Calculated properties

| formula | symmetry | system | functional | remark | spin polarization near the Fermi level [%] |
|---|---|---|---|---|---|
| cobalt monotelluride | P6_3/mmc | in the unit cell of RhTe | DFT-PBEsol | doubtful | -34.27 |